Computed values

[scalar-relativistic r2SCAN] Li–Si pair (neutral atoms, isolated), most stable electronic state found, plus sign indicates excess positive charge on the Si side: dipole moment at a separation of 1.2 Å = -1.59 D, dipole moment at a separation of 1.3 Å = -1.72 D, dipole moment at a separation of 1.4 Å = -3.20 D, dipole moment at a separation of 1.5 Å = -3.61 D, dipole moment at a separation of 1.6 Å = -3.90 D, dipole moment at a separation of 1.8 Å = -4.41 D
[optB88-vdW//rev-vdW-DF2] Al(CH3CH(CH2)CH3)3* on Al/Co-terminated CoAl(110) (remark: the same calculation in rev-vdW-DF2 missed its lab check; some starts fell apart, so it may be short-lived): surface binding energy of the adsorbate, Eb (negative if bound) = -1.87 eV, energy of formation from Al(s), CH4(g) and H2(g) = 5.71 eV
[r2SCAN+rVV10] polar orthorhombic (Pca21) Hf0.5Zr0.5O2 with Sb on 12.5% of the cation sites and compensating vacancies on 3.12% of the O sites, cell relaxed to zero stress, single Hf14Zr14Sb4O62 SQS, lowest-energy polarization inversion path found with no imposed uniformity, 32 f.u. (remark: not checked against measurements): switching barrier Eb = 32.7 meV per formula unit
[CCSD(T)//ωB97X-D3(BJ)] gaseous TiCpF, name: (cyclopentadienyl)fluorotitanium (remark: not checked against measurements; a ground state's spin is unsure): electron affinity (adiabatic) = 0.39 eV, VDE (anion) = 0.41 eV
[HSE06 on r2SCAN geometries] InGaZnO4 (amorphous, low density, 5.53 g/cm³), Ga atom (bonded to 4 O; 3.00 Å from the defect) at interstitial H (charge +1; as a hydroxyl; nearest metals In at 2.6 Å, Zn at 2.7 Å, In at 2.8 Å, Ga at 3.0 Å and In at 3.1 Å) (remark: such values missed their lab check; a learned potential made the glass): gallium-71 quadrupolar coupling C_Q = -14.2 MHz
[r2SCAN-D4//PBE0-D3(BJ)] gas-phase reaction TaF4(NH2) → TaF3(NH2) + F: ΔH_diss(298 K) of the bond = 609.3 kJ mol⁻¹
[rev-vdW-DF2//r2SCAN+rVV10] a-Al2O3 with an OH site density of 7.2 sites/nm², MoO2Cl2 adsorbed on a full inhibitor layer of (dimethylamino)trimethylsilane (bound by SiMe3(NMe2) + H* → SiC3H9* + C2H7N; 2.7 per nm²), less one molecule per cell,, simulation cell cross-section 1.11 nm² (remark: not checked against measurements; one patch of a glass that a learned potential made; the slab has a lower form): adsorption energy of the intact molecule, negative when bound = -1.25 eV
[rev-vdW-DF2] surface reaction CHCHC_ads → CCHC_ads + H_ads on Rh(111) with 4.0 × 10¹⁴ cm⁻² of preadsorbed I, cell cross-section 1.01 nm^2: C-H bond length in the transition state (breaking bond) = 1.65 Å, absolute value of the transition-state imaginary frequency, frozen slab = 796 cm-1, q_ads(TS), net Bader charge = -0.57 e, ΔE_ZPE‡ for the forward reaction = -0.15 eV
[r2SCAN+rVV10] short-circuited NiAl/KNbO3/NiAl (001) heterostructure with Ni-terminated NiAl and with KNbO3 in the tetragonal P4mm phase, 17 cation layers, NbO2-terminated, CsCl-type NiAl strained to match the film, abrupt interfaces, single domain, layers numbered from the interface the polarization points away from (remark: not checked against measurements): Bader charge averaged over the cations in cation plane 7 = 2.86 e, Bader charge averaged over the cations in cation plane 8 = 0.83 e, Bader charge averaged over the cations in cation plane 9 = 2.85 e, Bader charge averaged over the cations in cation plane 10 = 0.83 e, Bader charge averaged over the cations in cation plane 11 = 2.85 e, Bader charge averaged over the cations in cation plane 12 = 0.83 e
[rev-vdW-DF2] reaction Ni(EtCp)* + O* → Ni* + cyclo[C(CH2CH3)(O)CHCHCHCH]* on Ni(111) (remark: this method missed its lab check; close to its periodic image, so may depend on the cell's size; DFT didn't follow the whole path): reaction barrier referenced to the separately adsorbed reactants = 1.93 eV
[optB88-vdW//rev-vdW-DF2] splitting of surface-bound SiH4 into adsorbed SiH3 and one hydrogen adatom on the silicon-terminated (112) face of tetragonal MoSi2 precovered with 12.1 oxygen atoms per square nanometer, cell cross-section 1.24 nm^2 (remark: the same calculation in rev-vdW-DF2 missed its lab check on clean surfaces' barriers; the layer has a lower arrangement that the search missed; the barrier may be too high, as the path starts above the reactants' lowest state; the surface itself rearranges; the layer rearranges into a higher form than its reference, and a lower one may exist; may include a further rebuilding of the surface; it binds differently on the clean surface): TS energy shift, covered minus clean surface, gas-referenced = 0.75 eV
[B2GP-PLYP-D3(BJ)//ωB97X-D3(BJ)] gas-phase dissociation PCl2(OiPr) → PCl2 + OiPr (remark: not checked against measurements): energy required to break the bond at T = 0 K = 3.84 eV
[r2SCAN+rVV10//rev-vdW-DF2] reaction Ru(EtCp)(dmpd)* → Ru(CH3C(CH)CHC(CH2)CH3)(EtCp)* + H* on Ru(0001) precovered with 7.5 NH per nm², 1.59 nm² cell, dmpd: 2,4-dimethylpentadienyl (remark: the same calculation in rev-vdW-DF2 missed its lab check on clean surfaces' barriers): activation barrier relative to the adsorbed reactant = 0.48 eV
[DFT (PBEsol)] Si(100)-(2×1), with one H on each dimer atom, band of the bend of CH bonded to two C and Ru (the 2nd highest in wavenumber of 6 such; one mode per cell) at the reacting site after the step Si-H* + RuCp2 → Si-Ru(C5H5)* + CpH, 1.2 nm² cell (remark: not checked against measurements; the product may have lower forms): IR intensity per cell from the dynamic dipole normal to the surface = 0.0 km/mol
[r2SCAN meta-GGA] (30-34) twin interface in WC-type MoP (remark: not checked against measurements): grain-boundary energy γGB = 1.488 J m-2, interfacial excess volume per unit area = 0.18 Å
[RPBE] a 4-atom Ag cluster on bare TiC(100), unreacted with the surface (remark: the same calculation in r2SCAN+rVV10 missed its lab check): energy of the heaped or upright form less the flat-lying form = -0.41 eV